Simulation summary

- Ti3VNi4 (P4/mmm): EV93 electronic DOS in a window of about ±0.2 eV centered on the Fermi energy 1.356 states/eV per atom
- In3As2Sb (P-3m1): PET-OMat-S (machine-learned potential) VRH shear modulus G 15.85 GPa, Hill-averaged Young's modulus 43.15 GPa, stiffness matrix element C11 74.54 GPa, stiffness matrix element C12 37.59 GPa, stiffness matrix element C13 41.87 GPa, stiffness matrix element C33 74.80 GPa
- Al2GaP2As (I4mm): WC electronic DOS in a window of about ±0.2 eV centered on the Fermi energy 0.422 states/eV per atom
- ScGe2SbTe5 (P3m1): mBEEF calculated direct gap E_g,dir 0.469 eV